Computed values

Task: estimate the r2SCAN+rVV10 result for the etch step (*Si)2(*SiH)Si(OH) + HF(g) → (*Si)2(*SiH)SiF + H2O(g) (HF replacing OH) on OH,H-co-terminated Si(100)-(2×1), one OH and one H per dimer, with same-side placement of every OH in the row (surface unit cell of 1.18 nm²) (remark: not checked against measurements).
Answer: reactant adsorption energy before reaction (negative means binding) -0.73 eV, reaction energy from the separated reactants to the separated products -0.35 eV, energy change from the separated reactants to the products as adsorbed, desorption not included -0.78 eV and desorption energy of the volatile product 0.43 eV

Q: What does HSE06-D3(BJ)//r2SCAN+rVV10 with a ωB97M-V cluster correction give for the etch step (*O)SiF3 + H2O(g) → *OH + SiF3(OH)(g) (H2O breaking the last Si-O back bond; once the site has reacted with 1 HF) on a-SiO₂ with F at an areal density of 4.1 × 10¹⁴ cm⁻² (Si site with initial Si-F bond lengths of 1.56, 1.57 and 1.57 Å and Si-O of 1.61 Å, cleavage of the 1.61 Å bond, 1.45 nm² surface cell) (remark: not checked against measurements; one patch of a glass that a learned potential made; one site of one small amorphous model; the surface is metastable, as it has a lower form)?
A: The E_ads of the reactant (negative if bound) is -0.30 eV, the reaction energy from separated reactants to separated products is 0.12 eV, the energy of reaction from infinitely separated reactants to surface-bound products prior to desorption is -0.52 eV and the desorption energy E_des of the volatile product is 0.65 eV.

Q: What does HSE06-D3(BJ)//r2SCAN+rVV10 with a CCSD(T) cluster correction give for the etch step (*Ge)2SiF2 + HF(g) → (*Ge)SiF3 + *GeH (HF breaking the Si-Ge back bond; once the site has reacted with 1 F2) on Si₀.₅Ge₀.₅(100)-(2×1), with one F on each dimer atom (site with one Si atom initially bonded to two F (1.58, 1.59 Å) and two Ge (2.37, 2.37 Å), 1.22 nm² surface cell) (remark: not checked against measurements; one random arrangement of the alloy)?
A: The reactant adsorption energy before reaction (negative means binding) is -0.40 eV and the ΔE_rxn (separated reactants → product) is -1.02 eV.